Simulation summary

GeTe, neutral Ge vacancy in a sheet, 32-atom cell by HSE06 hybrid DFT (remark: doubtful) -> workfunction 5.4 eV
hR24-WB3 [R-3m], (10-10) surface, 6.0 Å film by r2SCAN meta-GGA -> workfunction 5.4 eV
Co-Zn compound Co4Zn [I4/m], (100) surface plane, 8.3 Å film by DFT (PBEsol) -> workfunction 4.6 eV
InSbTe2, Se substituting for Te (5-fold site) in a sheet, 1 in 16 by r2SCAN meta-GGA -> workfunction 4.0 eV
lanthanum iridium germanide La2IrGe, (100)-oriented slab, about 11 Å thick (on the ordered crystal's own axes), with Y for the outermost La by r2SCAN meta-GGA -> workfunction 3.4 eV
Nb-In compound Nb5In [P4/mmm], (101) surface plane, 9.6 Å film by DFT-LDA -> workfunction 3.9 eV
Ni-Sn compound NiSn3 [P63/m], (0001) surface plane, 7.9 Å film by optPBE-vdW -> workfunction 4.2 eV
magnesium hafnium carbide MgHf2C [R-3m], (11-20) surface plane, 8.1 Å film by DFT (PBEsol) -> workfunction 3.4 eV
Hf-Ti-Bi compound Hf3TiBi4 [Pmmn], 2D sheet, 2 layers by DFT-LDA -> workfunction 4.6 eV
RuCaAsF [P4/nmm], (100) surface plane, 6.0 Å film by r2SCAN meta-GGA -> workfunction 3.8 eV
Ir2AuZn3 [P4/mmm], (110) surface, 8.7 Å film by r²SCAN+SOC -> workfunction 5.0 eV
Sc-Hf-Au compound ScHfAu4 [P4/mmm], (110) surface plane, 5.0 Å film by DFT (PBEsol) -> workfunction 4.5 eV
Sr-Mg-Hf-Pt compound SrMgHfPt2 [I-4m2], (100) surface plane, 4.3 Å film by DFT-LDA (remark: doubtful) -> workfunction 2.5 eV
barium tin germanide BaSn2Ge2 [I4/mmm], (100) surface plane, 4.9 Å film by HSEsol -> workfunction 3.6 eV
cesium bismuth fluoride Cs2BiF6 [P-3m1], (10-10) surface plane, 16.8 Å film by r²SCAN+SOC -> workfunction 5.1 eV
Mg-Y-In compound MgY4In3, (100)-oriented slab, about 10 Å thick ({110} on the underlying cubic axes) by r2SCAN meta-GGA -> workfunction 3.6 eV
rhombohedral V2O3, (10-11) surface plane, 7.9 Å film by r²SCAN+D3(BJ) (remark: doubtful) -> workfunction 4.2 eV; vs expt.: V2O3 (R-3c): work function = 4.9 eV (average for clean surface)
titanium tantalum tungsten nitride TiTa2WN4 [P3m1], (11-20) surface plane, 7.2 Å film by DFT (PBEsol) -> workfunction 4.4 eV
ytterbium palladium silicide YbPd2Si, (010)-oriented slab, about 10 Å thick, with Au for the outermost Pd by r2SCAN meta-GGA -> workfunction 4.4 eV
cerium silicide CeSi2 [I41/amd], (110) surface plane, 5.7 Å film by r²SCAN+SOC -> workfunction 3.6 eV
barium silver indium selenide BaAg2InSe4 [I-42m], (100) surface plane, 10.8 Å film by r2SCAN meta-GGA -> workfunction 5.8 eV
Ti-Ni-Al compound Ti2NiAl3 [P63/mmc], (10-10) surface plane, 13.2 Å film by HSE12s (remark: doubtful) -> workfunction 4.0 eV
Pu-Ni-Sn compound Pu2Ni2Sn [P4/mbm], (100) surface plane, 10.6 Å film by HSE06 hybrid DFT (remark: not the ground state) -> workfunction 2.9 eV
Co-Au-Sn compound Co2AuSn4 [R-3m], (10-11) surface plane, 10.7 Å film by SCAN+rVV10 -> workfunction 4.5 eV
MoGeSi [P4/mmm], (110) surface plane, 9.2 Å film by DFT (PBEsol) -> workfunction 4.3 eV
Sn2TaS2Se4 [C2/m], 2D sheet, 2 layers by HSE06+D3(BJ) -> workfunction 5.5 eV
Ti-Ir compound TiIr5 [Cmmm], (100) surface plane, 7.6 Å film by optPBE-vdW -> workfunction 5.2 eV
Hf4S7Se, neutral Hf vacancy (site 2 of 4) in a sheet, 36-atom cell by SCAN+rVV10 (remark: doubtful) -> workfunction 6.6 eV
Nb-W compound NbW [Cmmm], (010) surface plane, 4.5 Å film by rMS-RPBEl -> workfunction 4.4 eV
Ir-In-Ga compound Ir2InGa [P4/mmm], (110) surface plane, 8.4 Å film by HSE06 hybrid DFT -> workfunction 4.8 eV
cobalt platinum selenide CoPtSe4 [P2/m], 2D sheet, 2 layers by r2SCAN meta-GGA -> workfunction 5.7 eV
InBi2SbTe6, (010)-oriented slab, about 10 Å thick (on the ordered crystal's own axes), with Ga for the outermost Sb by r2SCAN meta-GGA -> workfunction 4.2 eV